| Compound | Space group | Case | Functional | Result |
|---|---|---|---|---|
| (100) LaCu$_2$P$_2$ surface | P4/nmm, tetragonal | 6.3 Å slab | DFT (PBEsol) | workfunction 3.84 eV |
| YNi$_3$AlB | P6/mmm, hexagonal | neutral aluminum on the yttrium site (next to 6 B, 12 Ni and 2 Y), vs. pure elements, 36 atoms/cell | r2SCAN meta-GGA | defect formation enthalpy ΔH$_f$ 1.54 eV |
| LaCuRhGe$_2$ | I$\bar{4}$m2, tetragonal | - | PET-OMAD-S (machine-learned potential) | polycrystalline shear modulus in the Voigt-Reuss-Hill approximation 41.27 GPa; modulus of elasticity (Hill average) 109.8 GPa; elastic modulus C$_{11}$ 153.4 GPa; elastic modulus C$_{12}$ 79.02 GPa; elastic modulus C$_{13}$ 87.15 GPa; elastic modulus C$_{33}$ 158.5 GPa |
| In2GaP2As | I-4m2 | (100) surface, 4.1 Å film | HSEsol | electron affinity χ 3.61 eV |
| YCo$_2$Zn | R3m, rhombohedral | neutral zinc on the cobalt site (site 1 of 2), vs. pure elements, 32 atoms/cell | r2SCAN meta-GGA | defect formation enthalpy ΔH$_f$ 0.27 eV |
| LuSeO3Cl | Pnma | (010) surface, 3.4 Å film | HISS | electron affinity χ 1.76 eV |
| Ta$_3$Mo$_4$Cr | P4/mmm, tetragonal | - | DFT (PBEsol) | frequency of the lowest Γ-point optical mode (negative values denote imaginary frequencies) 56.70 cm⁻¹ |
| (001) YBiO$_4$ surface | P2/c, monoclinic | 8.2 Å slab | r2SCAN+D3(BJ) | electron affinity χ 5.96 eV |